Simulation summary

4H-SiC, Nb substituting for C, 4H polytype, quasi-cubic (k) C site, charge +2, 1 unpaired electron, Nb relaxed off the site by HSE06 hybrid DFT (remark: from a small supercell, whose images affect the defect strongly) => on-site force constant of Nb (softest direction) 16.9 eV/Å², on-site force constant of Nb (intermediate direction) 21.6 eV/Å², on-site force constant of Nb (stiffest direction) 36.1 eV/Å²